First-principles data

When InGaPSb (R3m, rhombohedral) is calculated with PET-MAD-S 1.6 (machine-learned potential), the formation energy per atom is -0.2 eV/atom.

We ran BEEF-vdW on ScMoSnN (P-6m2, hexagonal) and found that its formation energy per atom is -0.7 eV/atom.

We ran BLYP on Zn5S3Se2 (Cm, monoclinic) and found that its formation energy per atom is -0.8 eV/atom.

When Ba2MgS2Cl2 (I4/mmm, tetragonal) is calculated with PBEsol+D3(BJ), the formation energy per atom is -2.2 eV/atom.

We ran HSE06 on YHfB4 (P6/mmm) (1 + 1 superlattice) and found that its formation energy per atom is -0.9 eV/atom.

We ran r2SCAN+SOC on Rh2Cu3 (R-3m) and found that its formation energy per atom is 0.0 eV/atom.

We ran PET-OMAD-S (machine-learned potential) on In2Al3AsP4 (R3m, rhombohedral) and found that its formation energy per atom is -0.4 eV/atom.

We ran LDA on Ag2As (P4/nmm, tetragonal) (remark: doubtful: it includes the strain energy of another functional's geometry) and found that its formation energy per atom is 0.2 eV/atom.

We ran mBEEF on Cs2Na2HgAs2 (R-3m, rhombohedral) and found that its formation energy per atom is -0.5 eV/atom.

When Ta2CSi (Pmc2_1, orthorhombic) is calculated with LDA, the formation energy per atom is -0.2 eV/atom.

We ran TM on ZrTiPbO2 (Cmcm, orthorhombic) (remark: doubtful) and found that its formation energy per atom is -2.0 eV/atom.

We ran LDA+SOC on PoCl (C2/m, monoclinic) (remark: doubtful: it includes the strain energy of another functional's geometry) and found that its formation energy per atom is -0.5 eV/atom.

We ran r2SCAN on Ba3CoO6 (C2/m) and found that its formation energy per atom is -2.0 eV/atom.

In experiments on TaC (Fm-3m), the formation enthalpy is -144.63 kJ/mol (298 K). When TaC (P-62m, hexagonal) is calculated with PBEsol, the formation energy per atom is -0.2 eV/atom.

When Ga2AlP2N (Cm) is calculated with r2SCAN, the formation energy per atom is -0.6 eV/atom.

When InAl2BAs4 (Amm2, orthorhombic) is calculated with HSE06 (remark: doubtful: it includes the strain energy of another functional's geometry), the formation energy per atom is -0.2 eV/atom.

When benitoite-type BaSi4O9 is calculated with r2SCAN+D3(BJ)-ATM (remark: doubtful: it includes the strain energy of another functional's geometry), the formation energy per atom is -3.1 eV/atom.

When TiNi3 (D024, P63/mmc) is measured, the formation enthalpy is -140 kJ/mol. When gamma′-TiNi3 is calculated with rSCAN, the formation energy per atom is -0.5 eV/atom.

When ZrTaMoSi6 (P2, monoclinic) is calculated with SCAN, the formation energy per atom is -0.4 eV/atom.

We ran PBEsol on TaVIr2 (I-4m2, tetragonal) and found that its formation energy per atom is -0.5 eV/atom.

We ran PBEsol on NaLiH6PtO6 (P3, trigonal) (remark: doubtful: it includes the strain energy of another functional's geometry) and found that its formation energy per atom is -1.2 eV/atom.

When Pb3CdTe4 (Pmmm) is calculated with r2SCAN+rVV10+SOC, the formation energy per atom is -0.4 eV/atom.

We ran r2SCAN on Si3GeS4Se4 (P1, triclinic) and found that its formation energy per atom is -0.6 eV/atom.

We ran LDA on TiRhPtIn (I-4m2, tetragonal) and found that its formation energy per atom is -0.7 eV/atom.

When Nb2Au3 (Immm, orthorhombic) is calculated with LDA (remark: doubtful: it includes the strain energy of another functional's geometry), the formation energy per atom is -0.2 eV/atom.

We ran PBEsol on WAl (I4_1/amd, tetragonal) and found that its formation energy per atom is 0.0 eV/atom.

We ran rev-vdW-DF2 on Zn5S4Te (I-4m2, tetragonal) and found that its formation energy per atom is -0.8 eV/atom.

When RaBi2O6 (P-31m, trigonal) is calculated with r2SCAN+D3(BJ), the formation energy per atom is -1.5 eV/atom.

When K3YI6 (R-3) is calculated with r2SCAN, the formation energy per atom is -1.8 eV/atom.

When LaScAuSi2 (I-4m2, tetragonal) is calculated with LDA (remark: doubtful: it includes the strain energy of another functional's geometry), the formation energy per atom is -0.8 eV/atom.

When Ti3Si3Mo2Ru4 (I4/mmm) is calculated with r2SCAN, the formation energy per atom is -0.7 eV/atom.

When Pb4MgS3Se2 (I4mm, tetragonal) is calculated with optB88-vdW, the formation energy per atom is -0.8 eV/atom.